Calculated properties

Formula, Space group, Case, Functional, Result
CdGa2SiO6, "P-3m1, #164", -, r²SCAN, lattice constant a 2.994 Å; lattice constant c 14.73 Å
PtAl, -, "(110)-cut slab, ≈9-Å-thick layer", PBEsol, lattice constant a 3.064 Å; lattice constant b 4.333 Å; mean distance to the nearest neighbour 2.576 Å; height between the outermost atoms 6.553 Å
MgRuFeP2, I-4m2, "Ni substituting for Ru, 1 in 5", r²SCAN, lattice constant a 3.880 Å; lattice constant c 9.048 Å; mean distance from the doped site to its 4 nearest neighbours 2.230 Å; change in volume per atom -1.461 %
ZrTi2SnSe8, "C2/m, #12", -, r²SCAN+D3(BJ), lattice constant a 12.86 Å; lattice constant b 7.378 Å; lattice constant c 6.080 Å